Computed values

Pt2CuAl (space group P4/mmm), In substituting for Cu, 1 in 8
functional: GGA-PBEsol
DOS within ~0.4 eV of E_F: 0.220 states/eV per atom

(10-10)-oriented ScPd2Sn surface (space group No. 194), 3.9 Å film
functional: GGA-PBEsol
surface energy γ: 1.75 J/m²

Mn2SeSO8 (space group Amm2)
functional: SevenNet-l3i5 (machine-learned potential)
VRH shear modulus G: 27.81 GPa
polycrystalline Young's modulus (Hill): 71.08 GPa
highest Γ-point phonon frequency of the simulation cell: 1097 cm-1
mixing energy relative to MnSO4 and MnSeO4 in the Cmcm structure: 3.628 meV per atom
Poisson's ratio (Voigt–Reuss–Hill average): 0.278
longitudinal wave speed c_L in a polycrystal: 4.992 km s⁻¹

ScZrIn (space group No. 194)
functional: GGA-PBEsol
DOS within ~0.4 eV of E_F: 1.203 states/eV per atom